Task: estimate the r2SCAN ΔSCF on r2SCAN+rVV10 geometries result for a surface Si atom (bonded to 3 O, and to N of the adsorbate; 0.9 Å below the adsorbate-free surface's top heavy atom) beside reacted Zr(NEtMe)4 (split into C9H24N3Zr (on O and Si) and C3H8N (on Si)) on dried amorphous SiO2, with strained, exposed Si and 1.4 free OH per nm² (coverage 0.69 per nm²) (remark: its lab check passed, but had no case like this; one small patch, and a learned potential made the glass; the surface is metastable, as it has a lower form; other products may be lower).
Answer: core-level Si 2p3/2 binding energy (from the vacuum level of the adsorbate-free surface, calibrated to one measured line) 107.07 eV, core-level Si 2p3/2 binding-energy shift (relative to the substrate's own line) -1.74 eV, initial-state part of the Si 2p3/2 shift (relative to the substrate's own line) -1.43 eV and final-state (screening) part of the Si 2p3/2 shift (relative to the substrate's own line) -0.31 eV

Task: estimate the RPBE//rev-vdW-DF2 result for Si3H8 on Si-terminated CoSi2(111) (remark: the same calculation in rev-vdW-DF2 missed its lab check; an adsorbed state has a lower form, perhaps behind a barrier).
Answer: adsorption energy (negative if bound) 0.28 eV and formation energy (against SiH4(g) and H2(g)) 0.49 eV

Task: estimate the RPBE-D3//r2SCAN+rVV10 result for H2S on GaN(10-10) where each outermost Ga holds one OH and each outermost N holds one H (coverage 1.01 × 10¹⁴ cm⁻², molecular state) (remark: not checked against measurements).
Answer: adsorption energy (negative if bound) -0.41 eV

Q: What does rev-vdW-DF2//r2SCAN+rVV10 give for the removal of one surface atom as SiBr4(g) on Si(110), with one H on each top Si atom, after replacing 4.8 H per nm² by Br (1.25 nm² cell) (remark: not checked against measurements; an upper bound)?
A: The removal energy (at the easiest site found, with any ligands taken from the surface) is 5.82 eV.

Task: estimate the rev-vdW-DF2 result for Ni(CH2CHCH2)Cp adsorbed on Al/Ni-terminated NiAl(110) precovered with 2.1 CH2CHCH2 per nm² (in-plane cell area 0.94 nm²) (remark: this method missed its lab check on clean surfaces).
Answer: formation energy (against Ni(CH2CHCH2)Cp(g)) -0.71 eV and change in adsorption energy from the clean surface (positive if weaker) -0.11 eV

Task: estimate the B2GP-PLYP-D3(BJ)//ωB97X-D3(BJ) result for the gas-phase dissociation ZrMeCl → ZrMe + Cl (remark: not checked against measurements; a ground state's spin is unsure; spin-contaminated).
Answer: bond dissociation energy at 0 K 5.26 eV

Q: What does ωB97M-V//ωB97X-D3(BJ) give for gaseous GeMeCl (name: chloro(methyl)germanium)?
A: The ground-state spin multiplicity is 1.

Q: What does B3LYP-D4/C-PCM give for Si-H scission by HF (aq., Si(GeH3)(SiH3)(OH)-H cluster for SiGe) (1 M etchant, 3 more waters treated explicitly, associative channel) (remark: this method missed its lab check)?
A: The Gibbs energy rise at 25 °C (between the two points that set ωB97M-V's barrier) is 78.8 kJ/mol.

Q: What does r2SCAN ΔSCF on r2SCAN+rVV10 geometries give for a surface Al atom (bonded to 9 Al, and to N of the adsorbate; 0.1 Å above the adsorbate-free surface's top heavy atom; one of 3 alike) beside adsorbed atomic N on bare Al(111) (coverage 0.91 per nm²) (remark: its lab check passed, but had no case like this)?
A: The core-level Al 2p3/2 binding energy (from the Fermi level, calibrated to one measured line) is 72.73 eV, the core-level Al 2p3/2 binding-energy shift (relative to the substrate's own line) is 0.08 eV, the initial-state part of the Al 2p3/2 shift (relative to the substrate's own line) is -0.09 eV and the final-state (screening) part of the Al 2p3/2 shift (relative to the substrate's own line) is 0.17 eV.

Q: What does r2SCAN-D4//ωB97X-D3(BJ) give for the gas-phase dissociation GeH2(iPr) → GeH2 + iPr (remark: not checked against measurements)?
A: The bond dissociation energy at 0 K is 1.86 eV.

Q: What does DFT-r2SCAN give for interstitial Ru in monoclinic ZrO2 in P21/c (remark: this charge state isn't settled)?
A: The Bader charge of the Ru atom (defect charge +5) is 1.99 e.

Task: estimate the ωB97M-V//ωB97X-D3(BJ) result for the gas-phase reaction Ru(tmm)(CO)2 + Si(CH3)(OSiH3)3 → Ru(Si(OSiH3)3)(CH3)(tmm)(CO)2 (second reactant: a molecular model of a methyl; surface modeled: a low-k organosilicate; tmm: trimethylenemethane) (remark: not checked against measurements; the pair has a much lower bound form, so the molecule may stay on the site instead).
Answer: reaction enthalpy at 298 K -13.5 kJ/mol, Gibbs energy of reaction at 100 °C and 1 bar 65.0 kJ/mol, Gibbs energy of reaction at 200 °C and 1 bar 86.4 kJ/mol, Gibbs energy of reaction at 300 °C and 1 bar 107.7 kJ/mol and Gibbs energy of reaction at 400 °C and 1 bar 128.8 kJ/mol

Task: estimate the DFT-r2SCAN result for V_N in rock-salt ZrN in Fm-3m (remark: not checked against measurements).
Answer: relaxation volume 0.3 Å³, slope of the formation energy with tensile biaxial strain in the (001) plane -7 meV/% and slope of the formation energy with tensile strain under uniaxial stress along [100] -3 meV/%

Task: estimate the DFT-r2SCAN result for an extra Na atom in amorphous Si4O5N2 (charge 0, mean over cells' lowest sites) (remark: this method missed its lab check; a learned potential made the glass; charge or spin leaves the guest in some cells).
Answer: distance from Na to its nearest atom 2.32 Å

Q: What does RPBE give for H at the Cu(111)/TaN(0001) coincidence interface with N-terminated WC-type TaN (solute coverage 1 atom per 0.66 nm², 4:3 coincidence cell, 30° rotation, TaN strained -0.6% and -0.6%) (remark: not checked against measurements; an idealized interface, with no sites tried inside the TaN)?
A: The segregation energy from an interstitial site in bulk Cu (negative if bound) (most stable site) is 0.04 eV.

Q: What does PBEsol + non-self-consistent spin-orbit coupling on rescaled r2SCAN geometries give for an isolated 1.69 nm thick (111) slab of PtAl intermetallic in P2_13 (thickness: 24 atomic layers, surfaces: nonequivalent, top termination: Pt, cut 0.87 Å above the next Al layer)?
A: The density of states at the Fermi level is 0.271 states/(eV atom).